Simulation summary

r²SCAN run on IrTa7 in Pm-3 finished: D(E) averaged from about 0.2 eV below to about 0.2 eV above EF = 0.794 states/eV per atom
HSE06 run on Ge3S3Se2Te in P3m1 finished: D(E) averaged from about 0.2 eV below to about 0.2 eV above EF = 0.228 states/eV per atom
LDA run on NiCoGeSi3 in R3m, +1.6% uniaxial strain along [0001], other dimensions held finished: D(E) averaged from about 0.2 eV below to about 0.2 eV above EF = 0.192 states/eV per atom
WC run on LaAl2Ge2 in P-3m1 finished: D(E) averaged from about 0.2 eV below to about 0.2 eV above EF = 0.384 states/eV per atom
PBEsol run on YLaCd in Cmcm finished: D(E) averaged from about 0.2 eV below to about 0.2 eV above EF = 0.926 states/eV per atom, Hill-averaged shear modulus GH = 23.79 GPa, isotropic Young's modulus in the Voigt–Reuss–Hill (VRH) scheme = 60.44 GPa, ν_VRH = 0.271, polycrystalline P-wave velocity = 3.388 km s⁻¹, vt (polycrystal) = 1.900 km s⁻¹
HSE06 run on D022 TaNi3 in I4/mmm, -3.6% biaxial strain in the (001) plane finished: D(E) averaged from about 0.2 eV below to about 0.2 eV above EF = 0.247 states/eV per atom, average Fermi velocity = 6.424 10⁵ m/s, strain energy = 41.10 meV atom⁻¹, direction-averaged in-plane stress σip (positive for tension) = -16.56 GPa
PBEsol run on Rh2CdMgN2 in P4/mmm finished: D(E) averaged from about 0.2 eV below to about 0.2 eV above EF = 0.491 states/eV per atom, Hill-averaged shear modulus GH = 53.05 GPa, isotropic Young's modulus in the Voigt–Reuss–Hill (VRH) scheme = 142.3 GPa, elastic stiffness constant C11 = 173.1 GPa, elastic stiffness constant C12 = 73.24 GPa, elastic stiffness constant C13 = 109.5 GPa
LDA run on HgCdTe2 in P3m1 finished: D(E) averaged from about 0.2 eV below to about 0.2 eV above EF = 0.586 states/eV per atom
BEEF-vdW run on ZnV2Zr3 in P4/mmm (remark: not the ground state; doubtful) finished: D(E) averaged from about 0.2 eV below to about 0.2 eV above EF = 1.652 states/eV per atom
PBEsol+SOC run on AlMn2Mo in Fm-3m, -4.5% biaxial strain in the (001) plane, other dimensions held finished: D(E) averaged from about 0.2 eV below to about 0.2 eV above EF = 0.814 states/eV per atom, maximum local spin moment = 0.686 μB, maximum absolute site-resolved orbital moment m_orb = 0.017 μB
OFR2 run on IrCa2Si in Amm2 finished: D(E) averaged from about 0.2 eV below to about 0.2 eV above EF = 0.504 states/eV per atom, average Fermi velocity = 3.959 10⁵ m/s
PBEsol run on AlAgAuY in F-43m finished: D(E) averaged from about 0.2 eV below to about 0.2 eV above EF = 0.383 states/eV per atom, average Fermi velocity = 6.886 10⁵ m/s, Hill-averaged shear modulus GH = 13.26 GPa, isotropic Young's modulus in the Voigt–Reuss–Hill (VRH) scheme = 38.18 GPa, elastic stiffness constant C11 = 126.4 GPa, elastic stiffness constant C12 = 95.05 GPa
PBEsol run on GaInTe in P3m1 finished: D(E) averaged from about 0.2 eV below to about 0.2 eV above EF = 0.334 states/eV per atom, average Fermi velocity = 8.682 10⁵ m/s
r²SCAN run on Pt3Ta in Pm-3m, on the lattice of TaRu3 finished: D(E) averaged from about 0.2 eV below to about 0.2 eV above EF = 1.117 states/eV per atom, average Fermi velocity = 2.882 10⁵ m/s, unscreened plasma energy averaged over polarisation directions = 4.737 eV, mean ρ0 × λ over crystal directions = 7.487 10⁻¹⁶ Ω m²
HSE06 run on Rh3Hf2Y in P4/mmm finished: D(E) averaged from about 0.2 eV below to about 0.2 eV above EF = 0.531 states/eV per atom
PBEsol run on RhZr2P in Amm2, on the lattice of Zr2NiP finished: D(E) averaged from about 0.2 eV below to about 0.2 eV above EF = 0.835 states/eV per atom, average Fermi velocity = 3.205 10⁵ m/s, unscreened plasma energy averaged over polarisation directions = 4.060 eV, mean ρ0 × λ over crystal directions = 10.78 10⁻¹⁶ Ω m²
HSE06 run on Pt2FeMg in P4/mmm, -0.5% biaxial strain in the (001) plane finished: D(E) averaged from about 0.2 eV below to about 0.2 eV above EF = 0.232 states/eV per atom, DOS spin polarization near EF = -27.98 %, maximum local spin moment = 3.693 μB, strain energy = 0.536 meV atom⁻¹, direction-averaged in-plane stress σip (positive for tension) = -1.306 GPa
HISS run on AuZn in I41/amd finished: D(E) averaged from about 0.2 eV below to about 0.2 eV above EF = 0.147 states/eV per atom
PBEsol run on RhRu2LaB2 in Cmmm finished: D(E) averaged from about 0.2 eV below to about 0.2 eV above EF = 0.491 states/eV per atom, Hill-averaged shear modulus GH = 109.6 GPa, isotropic Young's modulus in the Voigt–Reuss–Hill (VRH) scheme = 283.0 GPa, unscreened plasma energy averaged over polarisation directions = 4.220 eV, mean ρ0 × λ over crystal directions = 12.85 10⁻¹⁶ Ω m², ν_VRH = 0.291
optB86b-vdW run on Zn6Ag2B in Fm-3m (remark: doubtful) finished: D(E) averaged from about 0.2 eV below to about 0.2 eV above EF = 0.371 states/eV per atom
r²SCAN+D3(BJ)-ATM+SOC run on LaZnAsN in R3m finished: D(E) averaged from about 0.2 eV below to about 0.2 eV above EF = 0.775 states/eV per atom, average Fermi velocity = 2.732 10⁵ m/s
r²SCAN run on TiTaC2 in P4/mmm finished: D(E) averaged from about 0.2 eV below to about 0.2 eV above EF = 0.282 states/eV per atom, average Fermi velocity = 7.263 10⁵ m/s, unscreened plasma energy averaged over polarisation directions = 6.390 eV, Drude ħω_p (ab-plane component) = 6.391 eV, ωp ∥ c = 6.389 eV, mean ρ0 × λ over crystal directions = 9.524 10⁻¹⁶ Ω m²
AM05 run on PdPt2LaSi2 in P-3m1 finished: D(E) averaged from about 0.2 eV below to about 0.2 eV above EF = 0.456 states/eV per atom
HSE06 run on Ta2V3 in Fmmm, at 4 GPa finished: D(E) averaged from about 0.2 eV below to about 0.2 eV above EF = 0.949 states/eV per atom